Relaxed structures from a DFT study of Rh(EtCp)(cod) adsorbed on Rh(211) precovered with 11.2 H per nm²

They can include metastable forms and reference structures, such as a clean host or a free molecule. Learned potentials proposed many of the starting structures, and made any amorphous part.

A slab (C15H41Rh121), relaxed in rev-vdW-DF2 with the first 60 atoms held:
177
Lattice="13.4753 0 0 -2.6951 13.2031 0 0 0 27.5" pbc="T T F"
Rh 6.738 0 6
Rh -0.27 1.32 6
Rh 6.199 2.641 6
Rh -0.808 3.961 6
Rh 5.66 5.281 6
Rh -1.347 6.601 6
Rh 5.121 7.922 6
Rh -1.887 9.242 6
Rh 4.582 10.562 6
Rh -2.426 11.883 6
Rh 2.156 0.44 6.778
Rh 8.624 1.76 6.778
Rh 1.617 3.081 6.778
Rh 8.085 4.401 6.778
Rh 1.078 5.721 6.778
Rh 7.546 7.042 6.778
Rh 0.539 8.362 6.778
Rh 7.007 9.682 6.778
Rh 0 11.002 6.778
Rh 6.468 12.323 6.778
Rh 11.05 0.88 7.556
Rh 4.043 2.2 7.556
Rh 10.511 3.521 7.556
Rh 3.504 4.841 7.556
Rh 9.972 6.161 7.556
Rh 2.965 7.482 7.556
Rh 9.433 8.802 7.556
Rh 2.426 10.122 7.556
Rh 8.894 11.443 7.556
Rh 1.887 12.763 7.556
Rh 0 0 8.334
Rh 6.468 1.32 8.334
Rh -0.539 2.641 8.334
Rh 5.929 3.961 8.334
Rh -1.078 5.281 8.334
Rh 5.39 6.601 8.334
Rh -1.617 7.922 8.334
Rh 4.851 9.242 8.334
Rh -2.156 10.562 8.334
Rh 4.312 11.883 8.334
Rh 8.894 0.44 9.112
Rh 1.887 1.76 9.112
Rh 8.355 3.081 9.112
Rh 1.347 4.401 9.112
Rh 7.816 5.721 9.112
Rh 0.808 7.042 9.112
Rh 7.277 8.362 9.112
Rh 0.27 9.682 9.112
Rh 6.738 11.002 9.112
Rh -0.269 12.323 9.112
Rh 4.312 0.88 9.89
Rh 10.78 2.2 9.89
Rh 3.773 3.521 9.89
Rh 10.241 4.841 9.89
Rh 3.234 6.161 9.89
Rh 9.702 7.482 9.89
Rh 2.695 8.802 9.89
Rh 9.163 10.122 9.89
Rh 2.156 11.443 9.89
Rh 8.624 12.763 9.89
Rh 6.722 0 10.646
Rh 6.183 2.64 10.646
Rh 5.643 5.276 10.644
Rh 12.113 6.598 10.648
Rh 5.101 7.918 10.636
Rh 11.574 9.241 10.641
Rh 4.559 10.56 10.649
Rh 11.033 11.882 10.649
Rh 13.187 1.317 10.652
Rh 12.647 3.957 10.653
Rh 2.128 0.438 11.416
Rh 8.593 1.754 11.42
Rh 1.593 3.085 11.419
Rh 8.055 4.395 11.416
Rh 1.062 5.718 11.413
Rh 7.524 7.037 11.402
Rh 0.526 8.357 11.403
Rh 6.986 9.683 11.402
Rh -0.018 10.993 11.411
Rh 6.441 12.319 11.416
Rh 11.044 0.876 12.194
Rh 4.038 2.21 12.179
Rh 10.503 3.515 12.198
Rh 3.498 4.867 12.216
Rh 9.967 6.157 12.182
Rh 2.957 7.484 12.235
Rh 9.449 8.808 12.182
Rh 2.429 10.102 12.213
Rh 8.894 11.445 12.191
Rh 1.883 12.755 12.179
Rh 6.465 1.324 13.028
Rh 12.91 2.632 13.048
Rh 5.923 3.976 13.028
Rh 12.375 5.287 13.045
Rh 5.382 6.614 12.959
Rh -1.622 7.946 13.02
Rh 4.856 9.23 12.96
Rh 11.321 10.539 13.02
Rh 4.313 11.873 13.021
Rh 10.754 13.191 13.053
Rh 8.841 0.422 13.744
Rh 8.302 3.074 13.742
Rh 7.767 5.721 13.732
Rh 0.799 7.055 13.741
Rh 7.264 8.358 13.706
Rh 0.25 9.663 13.719
Rh 6.694 10.988 13.734
Rh 1.875 1.757 13.757
Rh 1.348 4.419 13.751
Rh -0.287 12.309 13.752
H 0.136 1.396 14.218
H -0.409 4.047 14.198
H -0.981 6.717 14.198
H -2.007 11.918 14.216
Rh 4.269 0.871 14.462
Rh 10.742 2.18 14.487
Rh 3.742 3.498 14.469
Rh 10.203 4.838 14.467
Rh 9.709 7.476 14.453
Rh 9.172 10.128 14.474
Rh 2.113 11.451 14.463
Rh 8.599 12.755 14.496
Rh 3.245 6.2 14.632
H 5.984 1.26 14.693
H 5.447 3.944 14.695
Rh 2.744 8.811 14.665
H 3.846 11.801 14.674
H 8.97 1.825 14.932
H 8.43 4.502 14.93
H 7.929 7.105 14.91
H 7.4 9.766 14.904
H 6.81 12.378 14.928
H 3.036 2.004 15.232
H 2.531 4.656 15.192
H 1.432 9.893 15.169
H 0.873 12.549 15.224
H 10.047 8.942 15.389
H 11.528 0.979 15.502
H 10.915 3.57 15.489
H 5.386 9.213 15.516
H 9.404 11.545 15.491
H 5.745 6.587 15.648
C 4.595 8.527 15.825
C 4.79 7.064 15.875
H -0.831 8.789 15.918
H 11.818 5.444 16.045
Rh 1.331 7.216 16.372
H 0.523 4.614 16.541
H 10.882 7.438 16.671
H 3.776 11.034 16.735
C 3.858 6.551 16.832
C -0.59 8.179 16.801
C 3.601 8.899 16.783
C 12.177 5.755 17.047
C 0.179 5.491 17.102
H 3.943 5.57 17.296
C 11.8 7.226 17.254
C 3.126 7.665 17.431
H 0.824 9.653 17.416
C 3.598 10.236 17.474
C 0.392 8.681 17.674
H 11.651 5.096 17.764
H 2.616 10.441 17.928
C 1.003 5.966 18.138
H 5.686 10.145 18.111
H 1.937 5.421 18.304
H 11.544 7.435 18.306
H 2.908 7.667 18.5
C 4.69 10.291 18.555
C 0.489 8.282 19.127
H 4.682 11.268 19.058
C 0.48 6.749 19.336
H 4.542 9.512 19.32
H 1.411 8.71 19.549
H -0.539 6.404 19.569
H -0.337 8.753 19.692
H 1.091 6.502 20.217

A slab (C15H41Rh121), relaxed in rev-vdW-DF2 with the first 60 atoms held:
177
Lattice="13.4753 0 0 -2.6951 13.2031 0 0 0 27.5" pbc="T T F"
Rh 6.738 0 6
Rh -0.27 1.32 6
Rh 6.199 2.641 6
Rh -0.808 3.961 6
Rh 5.66 5.281 6
Rh -1.347 6.601 6
Rh 5.121 7.922 6
Rh -1.887 9.242 6
Rh 4.582 10.562 6
Rh -2.426 11.883 6
Rh 2.156 0.44 6.778
Rh 8.624 1.76 6.778
Rh 1.617 3.081 6.778
Rh 8.085 4.401 6.778
Rh 1.078 5.721 6.778
Rh 7.546 7.042 6.778
Rh 0.539 8.362 6.778
Rh 7.007 9.682 6.778
Rh 0 11.002 6.778
Rh 6.468 12.323 6.778
Rh 11.05 0.88 7.556
Rh 4.043 2.2 7.556
Rh 10.511 3.521 7.556
Rh 3.504 4.841 7.556
Rh 9.972 6.161 7.556
Rh 2.965 7.482 7.556
Rh 9.433 8.802 7.556
Rh 2.426 10.122 7.556
Rh 8.894 11.443 7.556
Rh 1.887 12.763 7.556
Rh 0 0 8.334
Rh 6.468 1.32 8.334
Rh -0.539 2.641 8.334
Rh 5.929 3.961 8.334
Rh -1.078 5.281 8.334
Rh 5.39 6.601 8.334
Rh -1.617 7.922 8.334
Rh 4.851 9.242 8.334
Rh -2.156 10.562 8.334
Rh 4.312 11.883 8.334
Rh 8.894 0.44 9.112
Rh 1.887 1.76 9.112
Rh 8.355 3.081 9.112
Rh 1.347 4.401 9.112
Rh 7.816 5.721 9.112
Rh 0.808 7.042 9.112
Rh 7.277 8.362 9.112
Rh 0.27 9.682 9.112
Rh 6.738 11.002 9.112
Rh -0.269 12.323 9.112
Rh 4.312 0.88 9.89
Rh 10.78 2.2 9.89
Rh 3.773 3.521 9.89
Rh 10.241 4.841 9.89
Rh 3.234 6.161 9.89
Rh 9.702 7.482 9.89
Rh 2.695 8.802 9.89
Rh 9.163 10.122 9.89
Rh 2.156 11.443 9.89
Rh 8.624 12.763 9.89
Rh 6.727 0.002 10.636
Rh 12.652 3.958 10.648
Rh 5.645 5.277 10.637
Rh 12.113 6.597 10.646
Rh 5.102 7.918 10.639
Rh 11.574 9.241 10.64
Rh 11.034 11.882 10.648
Rh 13.189 1.318 10.652
Rh 6.184 2.64 10.655
Rh 4.56 10.565 10.651
Rh 2.127 0.436 11.412
Rh 8.595 1.757 11.425
Rh 1.592 3.088 11.418
Rh 8.055 4.393 11.424
Rh 1.058 5.721 11.412
Rh 7.527 7.036 11.401
Rh 0.527 8.356 11.404
Rh 6.988 9.681 11.405
Rh -0.017 10.991 11.406
Rh 6.447 12.32 11.414
Rh 11.046 0.877 12.192
Rh 4.021 2.203 12.181
Rh 10.507 3.515 12.193
Rh 3.489 4.865 12.205
Rh 9.971 6.158 12.182
Rh 2.956 7.488 12.236
Rh 9.451 8.808 12.183
Rh 2.428 10.108 12.216
Rh 8.897 11.445 12.188
Rh 1.879 12.755 12.17
Rh 5.393 6.621 12.95
Rh 6.443 1.295 13.013
Rh 5.894 3.995 13.029
Rh 11.852 7.943 13.017
Rh 4.849 9.236 12.964
Rh -2.15 10.541 13.026
Rh 4.311 11.874 12.987
Rh 12.903 2.632 13.051
Rh 12.379 5.282 13.051
Rh 10.756 13.184 13.064
Rh 8.831 0.409 13.745
Rh 1.861 1.754 13.738
Rh 7.774 5.732 13.736
Rh 0.809 7.048 13.744
Rh 7.263 8.361 13.706
Rh 0.243 9.667 13.713
Rh 6.682 10.988 13.732
Rh -0.281 12.303 13.744
Rh 8.301 3.073 13.782
Rh 1.346 4.423 13.752
H 0.122 1.391 14.221
H 6.545 2.713 14.196
H -0.401 4.048 14.207
H -0.981 6.71 14.193
H -1.994 11.918 14.228
H 4.748 4.949 14.398
Rh 4.273 0.878 14.491
Rh 10.735 2.175 14.484
Rh 3.734 3.487 14.497
Rh 10.202 4.835 14.461
Rh 9.71 7.478 14.456
Rh 9.169 10.131 14.472
Rh 2.159 11.469 14.489
Rh 8.588 12.753 14.492
Rh 2.723 8.81 14.645
H 3.036 13.019 14.624
Rh 3.31 6.211 14.673
H 8.964 1.816 14.943
H 8.428 4.503 14.943
H 7.93 7.112 14.916
H 7.395 9.766 14.902
H 6.785 12.369 14.931
H 1.407 9.918 15.13
H 2.986 1.985 15.214
H 2.54 4.672 15.2
H 0.898 12.55 15.234
H 10.047 8.946 15.389
H 11.53 0.975 15.497
H 10.914 3.567 15.482
H 5.346 9.321 15.511
H 9.398 11.55 15.489
H 5.761 6.719 15.729
C 4.566 8.627 15.83
C 4.789 7.173 15.927
H -0.859 8.719 15.863
H 11.909 5.344 16.054
Rh 1.345 7.223 16.383
H 0.628 4.6 16.615
H 10.892 7.319 16.603
H 3.661 11.136 16.595
C -0.611 8.133 16.76
C 3.55 9.004 16.762
C 3.861 6.667 16.893
C 0.244 5.479 17.145
C 12.235 5.691 17.053
C 11.804 7.153 17.214
H 3.967 5.703 17.388
H 0.741 9.669 17.361
C 3.489 10.375 17.38
C 3.102 7.782 17.45
C 0.339 8.688 17.636
H 11.715 5.033 17.777
H 2.491 10.575 17.799
H 5.564 10.395 18.064
C 1.029 6.012 18.183
H 11.513 7.381 18.253
H 1.98 5.508 18.38
H 2.868 7.813 18.515
C 4.554 10.534 18.477
H 4.502 11.539 18.92
C 0.424 8.332 19.101
C 0.455 6.806 19.349
H 4.412 9.797 19.283
H 1.326 8.798 19.527
H -0.559 6.436 19.566
H -0.426 8.793 19.639
H 1.051 6.597 20.25

A slab (C15H41Rh121), relaxed in rev-vdW-DF2 with the first 60 atoms held:
177
Lattice="13.4753 0 0 -2.6951 13.2031 0 0 0 27.5" pbc="T T F"
Rh 6.738 0 6
Rh -0.27 1.32 6
Rh 6.199 2.641 6
Rh -0.808 3.961 6
Rh 5.66 5.281 6
Rh -1.347 6.601 6
Rh 5.121 7.922 6
Rh -1.887 9.242 6
Rh 4.582 10.562 6
Rh -2.426 11.883 6
Rh 2.156 0.44 6.778
Rh 8.624 1.76 6.778
Rh 1.617 3.081 6.778
Rh 8.085 4.401 6.778
Rh 1.078 5.721 6.778
Rh 7.546 7.042 6.778
Rh 0.539 8.362 6.778
Rh 7.007 9.682 6.778
Rh 0 11.002 6.778
Rh 6.468 12.323 6.778
Rh 11.05 0.88 7.556
Rh 4.043 2.2 7.556
Rh 10.511 3.521 7.556
Rh 3.504 4.841 7.556
Rh 9.972 6.161 7.556
Rh 2.965 7.482 7.556
Rh 9.433 8.802 7.556
Rh 2.426 10.122 7.556
Rh 8.894 11.443 7.556
Rh 1.887 12.763 7.556
Rh 0 0 8.334
Rh 6.468 1.32 8.334
Rh -0.539 2.641 8.334
Rh 5.929 3.961 8.334
Rh -1.078 5.281 8.334
Rh 5.39 6.601 8.334
Rh -1.617 7.922 8.334
Rh 4.851 9.242 8.334
Rh -2.156 10.562 8.334
Rh 4.312 11.883 8.334
Rh 8.894 0.44 9.112
Rh 1.887 1.76 9.112
Rh 8.355 3.081 9.112
Rh 1.347 4.401 9.112
Rh 7.816 5.721 9.112
Rh 0.808 7.042 9.112
Rh 7.277 8.362 9.112
Rh 0.27 9.682 9.112
Rh 6.738 11.002 9.112
Rh -0.269 12.323 9.112
Rh 4.312 0.88 9.89
Rh 10.78 2.2 9.89
Rh 3.773 3.521 9.89
Rh 10.241 4.841 9.89
Rh 3.234 6.161 9.89
Rh 9.702 7.482 9.89
Rh 2.695 8.802 9.89
Rh 9.163 10.122 9.89
Rh 2.156 11.443 9.89
Rh 8.624 12.763 9.89
Rh 13.194 1.317 10.634
Rh 12.66 3.959 10.638
Rh 12.116 6.601 10.634
Rh 11.576 9.24 10.634
Rh 4.566 10.561 10.643
Rh 11.037 11.879 10.634
Rh 6.18 2.641 10.657
Rh 5.648 5.278 10.656
Rh 5.103 7.916 10.658
Rh 4.02 13.195 10.651
Rh 2.128 0.437 11.402
Rh 8.592 1.75 11.412
Rh 1.6 3.094 11.421
Rh 8.062 4.39 11.41
Rh 1.058 5.702 11.447
Rh 7.521 7.036 11.403
Rh 0.511 8.349 11.428
Rh 6.98 9.682 11.404
Rh -0.027 10.984 11.414
Rh 6.44 12.316 11.415
Rh 11.041 0.882 12.183
Rh 4.034 2.216 12.208
Rh 10.506 3.517 12.184
Rh 3.498 4.85 12.21
Rh 9.959 6.155 12.179
Rh 2.963 7.464 12.217
Rh 9.431 8.798 12.169
Rh 2.424 10.114 12.184
Rh 8.898 11.445 12.183
Rh 1.872 12.765 12.203
Rh 6.438 1.313 13.041
Rh 12.908 2.617 12.994
Rh 12.363 5.282 13.005
Rh 11.808 7.925 13.019
Rh 4.836 9.24 13.043
Rh 11.286 10.584 13.012
Rh 4.292 11.873 13.043
Rh 10.758 13.16 13.012
Rh 5.888 3.963 13.081
Rh 5.37 6.591 13.064
Rh 1.879 1.706 13.682
Rh 8.352 3.099 13.747
Rh 7.83 5.719 13.733
Rh 0.796 7.05 13.734
Rh 7.299 8.363 13.711
Rh -0.319 12.332 13.72
Rh 8.895 0.423 13.754
Rh 0.222 9.691 13.789
Rh 6.752 11.003 13.77
Rh 1.318 4.384 13.925
H -0.475 4.026 14.119
H 7.155 0.073 14.202
H 0.118 1.353 14.152
H 6.556 2.682 14.196
H -0.948 6.681 14.164
H 5.552 8.039 14.179
H -1.515 9.355 14.198
H 4.992 10.64 14.211
H 6.105 5.402 14.356
Rh 4.243 0.856 14.475
Rh 10.77 2.198 14.489
Rh 3.713 3.474 14.508
Rh 10.199 4.84 14.472
Rh 9.647 7.473 14.467
Rh 2.67 8.818 14.484
Rh 9.126 10.089 14.462
Rh 2.122 11.44 14.486
Rh 8.588 12.765 14.47
Rh 3.212 6.14 14.587
H 9.039 1.834 14.948
H 0.343 11.107 14.949
H 0.923 8.437 14.96
H 7.937 11.235 15.253
H 3.569 7.641 15.413
H 11.523 0.99 15.507
H 10.965 3.629 15.509
H 10.464 6.263 15.472
H 9.861 8.866 15.511
H 2.917 10.235 15.5
H 2.381 12.859 15.471
H 0.483 2.821 16.021
C 1.293 3.549 15.961
H 7.561 3.624 15.963
C 1.083 4.966 16.015
Rh 5.254 5.079 16.03
H 0.105 5.437 16.126
H 8.246 7.031 16.305
H 5.96 7.704 16.321
H 3.712 1.312 16.422
C 2.669 3.246 16.404
H 1.266 0.726 16.502
C 2.324 5.603 16.476
C 7.15 4.207 16.798
C 3.244 4.522 16.887
C 6.231 6.845 16.947
H 9.11 5.028 17.006
C 3.006 1.925 17.066
H 2.255 6.519 17.066
H 5.719 2.658 17.153
C 7.702 6.655 17.195
C 1.819 1.027 17.406
C 8.105 5.194 17.434
C 6.057 3.648 17.476
C 5.242 6.338 17.807
H 4.279 6.855 17.797
H 2.17 0.106 17.894
H 3.591 4.522 17.922
H 3.608 2.121 17.969
H 8.027 7.306 18.031
H 1.117 1.534 18.087
H 8.189 4.978 18.513
C 5.72 4.045 18.897
C 5.573 5.577 19.086
H 4.791 3.542 19.205
H 6.501 5.993 19.51
H 6.501 3.652 19.574
H 4.787 5.774 19.831

A slab (C15H41Rh121), relaxed in rev-vdW-DF2 with the first 60 atoms held:
177
Lattice="13.4753 0 0 -2.6951 13.2031 0 0 0 27.5" pbc="T T F"
Rh 6.738 0 6
Rh -0.27 1.32 6
Rh 6.199 2.641 6
Rh -0.808 3.961 6
Rh 5.66 5.281 6
Rh -1.347 6.601 6
Rh 5.121 7.922 6
Rh -1.887 9.242 6
Rh 4.582 10.562 6
Rh -2.426 11.883 6
Rh 2.156 0.44 6.778
Rh 8.624 1.76 6.778
Rh 1.617 3.081 6.778
Rh 8.085 4.401 6.778
Rh 1.078 5.721 6.778
Rh 7.546 7.042 6.778
Rh 0.539 8.362 6.778
Rh 7.007 9.682 6.778
Rh 0 11.002 6.778
Rh 6.468 12.323 6.778
Rh 11.05 0.88 7.556
Rh 4.043 2.2 7.556
Rh 10.511 3.521 7.556
Rh 3.504 4.841 7.556
Rh 9.972 6.161 7.556
Rh 2.965 7.482 7.556
Rh 9.433 8.802 7.556
Rh 2.426 10.122 7.556
Rh 8.894 11.443 7.556
Rh 1.887 12.763 7.556
Rh 0 0 8.334
Rh 6.468 1.32 8.334
Rh -0.539 2.641 8.334
Rh 5.929 3.961 8.334
Rh -1.078 5.281 8.334
Rh 5.39 6.601 8.334
Rh -1.617 7.922 8.334
Rh 4.851 9.242 8.334
Rh -2.156 10.562 8.334
Rh 4.312 11.883 8.334
Rh 8.894 0.44 9.112
Rh 1.887 1.76 9.112
Rh 8.355 3.081 9.112
Rh 1.347 4.401 9.112
Rh 7.816 5.721 9.112
Rh 0.808 7.042 9.112
Rh 7.277 8.362 9.112
Rh 0.27 9.682 9.112
Rh 6.738 11.002 9.112
Rh -0.269 12.323 9.112
Rh 4.312 0.88 9.89
Rh 10.78 2.2 9.89
Rh 3.773 3.521 9.89
Rh 10.241 4.841 9.89
Rh 3.234 6.161 9.89
Rh 9.702 7.482 9.89
Rh 2.695 8.802 9.89
Rh 9.163 10.122 9.89
Rh 2.156 11.443 9.89
Rh 8.624 12.763 9.89
Rh 6.722 0 10.646
Rh 6.183 2.64 10.646
Rh 5.643 5.276 10.644
Rh 12.113 6.598 10.648
Rh 5.101 7.918 10.637
Rh 11.574 9.241 10.641
Rh 4.559 10.56 10.649
Rh 11.033 11.882 10.649
Rh 13.187 1.317 10.652
Rh 12.647 3.957 10.653
Rh 2.128 0.437 11.416
Rh 8.593 1.753 11.42
Rh 1.593 3.085 11.419
Rh 8.055 4.395 11.416
Rh 1.062 5.718 11.413
Rh 7.524 7.037 11.402
Rh 0.526 8.357 11.403
Rh 6.986 9.683 11.403
Rh -0.018 10.993 11.411
Rh 6.44 12.319 11.416
Rh 11.044 0.875 12.194
Rh 4.038 2.21 12.179
Rh 10.503 3.515 12.198
Rh 3.498 4.866 12.215
Rh 9.967 6.157 12.182
Rh 2.957 7.484 12.236
Rh 9.449 8.807 12.182
Rh 2.429 10.102 12.214
Rh 8.894 11.445 12.191
Rh 1.883 12.755 12.179
Rh 6.465 1.324 13.029
Rh 12.91 2.632 13.048
Rh 5.923 3.975 13.028
Rh 12.375 5.286 13.045
Rh 5.381 6.614 12.959
Rh -1.622 7.946 13.02
Rh 4.855 9.229 12.96
Rh 11.321 10.538 13.02
Rh 4.313 11.872 13.022
Rh 10.754 13.191 13.053
Rh 8.841 0.421 13.744
Rh 8.302 3.073 13.742
Rh 7.767 5.721 13.732
Rh 0.799 7.055 13.74
Rh 7.263 8.357 13.706
Rh 0.25 9.663 13.72
Rh 6.693 10.988 13.734
Rh 1.875 1.757 13.757
Rh 1.348 4.419 13.751
Rh -0.287 12.308 13.752
H 0.136 1.396 14.218
H -0.409 4.046 14.197
H -0.981 6.717 14.197
H -2.008 11.918 14.216
Rh 4.269 0.87 14.462
Rh 10.742 2.18 14.487
Rh 3.742 3.498 14.469
Rh 10.203 4.837 14.466
Rh 9.709 7.476 14.453
Rh 9.171 10.128 14.473
Rh 2.112 11.45 14.463
Rh 8.599 12.754 14.496
Rh 3.246 6.198 14.632
H 5.984 1.258 14.693
H 5.447 3.943 14.695
Rh 2.743 8.809 14.667
H 3.846 11.797 14.676
H 8.97 1.824 14.932
H 8.43 4.502 14.93
H 7.93 7.105 14.91
H 7.399 9.765 14.904
H 6.81 12.377 14.928
H 3.036 2.004 15.231
H 2.531 4.655 15.192
H 1.432 9.893 15.17
H 0.872 12.549 15.224
H 10.046 8.942 15.39
H 11.528 0.979 15.502
H 10.911 3.568 15.491
H 5.383 9.215 15.524
H 9.402 11.544 15.491
H 5.746 6.59 15.648
C 4.592 8.527 15.83
C 4.79 7.064 15.876
H -0.833 8.779 15.919
H 11.818 5.433 16.041
Rh 1.33 7.208 16.371
H 0.524 4.604 16.535
H 10.88 7.425 16.668
H 3.79 11.026 16.75
C 3.859 6.546 16.831
C -0.593 8.168 16.801
C 3.596 8.894 16.788
C 12.177 5.743 17.044
C 0.18 5.481 17.098
H 3.946 5.564 17.292
C 11.798 7.213 17.252
C 3.123 7.657 17.431
H 0.819 9.643 17.418
C 3.59 10.229 17.483
C 0.388 8.67 17.674
H 11.652 5.082 17.76
H 2.601 10.442 17.917
C 1.003 5.955 18.135
H 5.663 10.113 18.166
H 1.937 5.411 18.3
H 11.541 7.421 18.304
H 2.905 7.655 18.5
C 4.659 10.271 18.588
C 0.487 8.268 19.127
H 4.652 11.249 19.09
C 0.478 6.736 19.334
H 4.485 9.495 19.349
H 1.41 8.696 19.549
H -0.541 6.39 19.565
H -0.339 8.738 19.694
H 1.087 6.486 20.215

A slab (C15H41Rh121), relaxed in rev-vdW-DF2 with the first 60 atoms held:
177
Lattice="13.4753 0 0 -2.6951 13.2031 0 0 0 27.5" pbc="T T F"
Rh 6.738 0 6
Rh -0.27 1.32 6
Rh 6.199 2.641 6
Rh -0.808 3.961 6
Rh 5.66 5.281 6
Rh -1.347 6.601 6
Rh 5.121 7.922 6
Rh -1.887 9.242 6
Rh 4.582 10.562 6
Rh -2.426 11.883 6
Rh 2.156 0.44 6.778
Rh 8.624 1.76 6.778
Rh 1.617 3.081 6.778
Rh 8.085 4.401 6.778
Rh 1.078 5.721 6.778
Rh 7.546 7.042 6.778
Rh 0.539 8.362 6.778
Rh 7.007 9.682 6.778
Rh 0 11.002 6.778
Rh 6.468 12.323 6.778
Rh 11.05 0.88 7.556
Rh 4.043 2.2 7.556
Rh 10.511 3.521 7.556
Rh 3.504 4.841 7.556
Rh 9.972 6.161 7.556
Rh 2.965 7.482 7.556
Rh 9.433 8.802 7.556
Rh 2.426 10.122 7.556
Rh 8.894 11.443 7.556
Rh 1.887 12.763 7.556
Rh 0 0 8.334
Rh 6.468 1.32 8.334
Rh -0.539 2.641 8.334
Rh 5.929 3.961 8.334
Rh -1.078 5.281 8.334
Rh 5.39 6.601 8.334
Rh -1.617 7.922 8.334
Rh 4.851 9.242 8.334
Rh -2.156 10.562 8.334
Rh 4.312 11.883 8.334
Rh 8.894 0.44 9.112
Rh 1.887 1.76 9.112
Rh 8.355 3.081 9.112
Rh 1.347 4.401 9.112
Rh 7.816 5.721 9.112
Rh 0.808 7.042 9.112
Rh 7.277 8.362 9.112
Rh 0.27 9.682 9.112
Rh 6.738 11.002 9.112
Rh -0.269 12.323 9.112
Rh 4.312 0.88 9.89
Rh 10.78 2.2 9.89
Rh 3.773 3.521 9.89
Rh 10.241 4.841 9.89
Rh 3.234 6.161 9.89
Rh 9.702 7.482 9.89
Rh 2.695 8.802 9.89
Rh 9.163 10.122 9.89
Rh 2.156 11.443 9.89
Rh 8.624 12.763 9.89
Rh 13.193 1.318 10.645
Rh 6.185 2.639 10.643
Rh 12.651 3.961 10.647
Rh 5.646 5.28 10.643
Rh 12.113 6.6 10.648
Rh 5.107 7.92 10.646
Rh 11.575 9.241 10.643
Rh 4.566 10.562 10.649
Rh 11.036 11.881 10.643
Rh 4.027 13.2 10.649
Rh 2.128 0.433 11.418
Rh 8.595 1.754 11.416
Rh 1.588 3.075 11.416
Rh 8.054 4.395 11.41
Rh 1.057 5.717 11.41
Rh 7.518 7.036 11.416
Rh 0.509 8.358 11.418
Rh 6.977 9.677 11.416
Rh -0.031 10.996 11.412
Rh 6.446 12.317 11.41
Rh 11.053 0.881 12.186
Rh 4.044 2.2 12.182
Rh 10.512 3.521 12.186
Rh 3.507 4.842 12.183
Rh 9.974 6.162 12.187
Rh 2.967 7.484 12.186
Rh 9.434 8.802 12.182
Rh 2.427 10.123 12.189
Rh 8.896 11.443 12.182
Rh 1.888 12.761 12.19
Rh 6.429 1.325 13.029
Rh 12.903 2.631 13.022
Rh 5.91 3.957 12.999
Rh 12.368 5.277 13.017
Rh 5.357 6.585 13.031
Rh 11.822 7.928 13.031
Rh 4.817 9.233 13.024
Rh 11.302 10.559 12.997
Rh 4.28 11.877 13.022
Rh 10.748 13.186 13.031
Rh 8.315 3.076 13.744
Rh 7.779 5.715 13.744
Rh 8.882 0.439 13.774
Rh 1.877 1.755 13.772
Rh 1.333 4.4 13.77
Rh 0.794 7.043 13.772
Rh 7.268 8.358 13.774
Rh 0.23 9.679 13.751
Rh 6.725 11.001 13.773
Rh -0.307 12.312 13.75
H 7.55 1.51 14.444
H 0.561 2.863 14.445
H 0.016 5.507 14.447
H 5.951 9.464 14.449
H 1.082 0.221 14.459
Rh 4.278 0.882 14.467
Rh 10.752 2.186 14.467
Rh 3.749 3.516 14.458
Rh 10.229 4.839 14.472
Rh 3.196 6.155 14.466
H 6.475 6.823 14.457
Rh 9.673 7.488 14.468
H -0.534 8.143 14.46
Rh 2.664 8.788 14.469
Rh 9.142 10.12 14.461
Rh 2.134 11.437 14.478
H 5.406 12.11 14.453
Rh 8.59 12.753 14.467
H 8.447 4.503 14.933
H 0.361 11.075 14.961
H 11.117 3.633 15.406
H 10.514 6.28 15.444
H 11.523 0.976 15.485
H 4.519 2.305 15.478
H 3.888 4.916 15.513
H 3.433 7.575 15.488
H 9.922 8.902 15.48
H 2.946 10.219 15.461
H 9.358 11.536 15.487
H 2.393 12.87 15.461
H 7.077 3.09 16.308
H 5.701 5.549 16.652
H 9.324 3.687 16.943
H 8.249 6.391 16.896
H 7.083 0.521 17.144
C 7.474 2.646 17.232
H 5.677 1.538 17.449
C 8.793 2.987 17.599
C 6.211 5.758 17.591
C 6.74 1.414 17.706
C 7.569 6.198 17.725
H 10.322 7.112 17.88
H 10.721 2.201 18.116
H 9.409 1.054 18.33
C 9.682 2.111 18.468
Rh 7.405 4.195 18.73
H 10.52 5.551 18.705
C 5.654 5.629 18.892
C 10.385 6.631 18.868
H 4.641 5.313 19.127
C 7.869 6.366 19.114
C 6.871 1.189 19.226
H 11.282 7.021 19.368
H 7.731 0.54 19.451
H 5.981 0.65 19.585
C 9.135 6.903 19.707
C 6.69 5.95 19.833
H 9.019 7.995 19.842
C 7.005 2.496 19.996
C 9.603 2.516 19.953
H 10.356 3.295 20.152
C 8.251 3.077 20.343
H 9.868 1.66 20.606
H 6.148 2.762 20.624
H 9.258 6.487 20.721
H 6.582 5.959 20.917
H 8.268 3.719 21.232
